Calculated properties

At the HSE level, Cu substituting for Pd in Pd2Sn4Sb [R-3m] (1 in 8) shows a density of states within about 0.4 eV of the Fermi level of 0.388 states/eV per atom.
According to r²SCAN, Ta2V2CN3 [P3m1] has a density of states within about 0.4 eV of the Fermi level of 0.644 states/eV per atom.